First-principles data

When Fe$_5$Co(11$\bar{2}$0) [P$\bar{3}$m1, #164] (7.9 Å thin film) is calculated with DFT (PBEsol), the avg. NN distance r$_{NN}$ is 2.393 angstrom, the slab thickness between the outermost nuclei is 5.946 angstrom and the minimum interatomic distance is 2.357 angstrom.
We ran DFT (r2SCAN) on HfWSi(100) [Pnma, #62] (3.4 Å thin film) and found that its avg. NN distance r$_{NN}$ is 2.550 angstrom, its slab thickness between the outermost nuclei is 2.312 angstrom and its minimum interatomic distance is 2.511 angstrom.
When Bi$_3$InTe$_6$(110) [Cmc2$_1$, #36] (9.6 Å thin film) is calculated with hybrid DFT (HSE06), the avg. NN distance r$_{NN}$ is 2.879 angstrom, the slab thickness between the outermost nuclei is 7.765 angstrom and the minimum interatomic distance is 2.799 angstrom.
When an isolated sheet of YGaI$_4$ [C2/m, #12] (3L) is calculated with r²SCAN+rVV10, the avg. NN distance r$_{NN}$ is 3.043 angstrom, the z$_{max}$ − z$_{min}$ of the atomic positions is 17.16 angstrom and the mean layer spacing is 6.835 angstrom.
We ran hybrid DFT (HSE06) on the (010) surface of Pb3Zn2S2Te3 [Cm] (6.1 Å film) and found that its avg. NN distance r$_{NN}$ is 2.557 angstrom, its slab thickness between the outermost nuclei is 4.915 angstrom and its minimum interatomic distance is 2.130 angstrom.
We ran DFT (PBEsol) on YMnFeSi$_2$(100) [I$\bar{4}$m2, #119] (5.8 Å thin film) and found that its avg. NN distance r$_{NN}$ is 2.399 angstrom, its slab thickness between the outermost nuclei is 3.929 angstrom and its minimum interatomic distance is 2.208 angstrom.
We ran DFT (r2SCAN) on Co$_8$Pt$_3$(100) [C2/m, #12] (3.9 Å thin film) and found that its avg. NN distance r$_{NN}$ is 2.402 angstrom, its slab thickness between the outermost nuclei is 3.069 angstrom and its minimum interatomic distance is 2.330 angstrom.
We ran DFT (PBEsol) on the (110) surface of Co2GaGe [Fm-3m] (4.0 Å film) and found that its avg. NN distance r$_{NN}$ is 2.460 angstrom, its slab thickness between the outermost nuclei is 2.422 angstrom and its minimum interatomic distance is 2.442 angstrom.
We ran DFT (PBEsol) on the (001) surface of Co2Ni [I41/amd] (15.5 Å film) and found that its avg. NN distance r$_{NN}$ is 2.418 angstrom, its slab thickness between the outermost nuclei is 13.67 angstrom and its minimum interatomic distance is 2.390 angstrom.
When HfTe(11$\bar{2}$0) [P$\bar{6}$m2, #187] (9.2 Å thin film) is calculated with DFT (r2SCAN), the avg. NN distance r$_{NN}$ is 2.859 angstrom, the slab thickness between the outermost nuclei is 8.279 angstrom and the minimum interatomic distance is 2.833 angstrom.
We ran DFT (r2SCAN) on the (10-11) surface of Ti4Mo3 [R-3m] (11.3 Å film) and found that its avg. NN distance r$_{NN}$ is 2.632 angstrom, its slab thickness between the outermost nuclei is 10.59 angstrom and its minimum interatomic distance is 2.505 angstrom.
When Mg$_3$PtPd$_2$Ga$_3$(10$\bar{1}$0) [P$\bar{6}$2m, #189] (18.0 Å thin film) is calculated with DFT (r2SCAN), the avg. NN distance r$_{NN}$ is 2.615 angstrom, the slab thickness between the outermost nuclei is 16.53 angstrom and the minimum interatomic distance is 2.516 angstrom.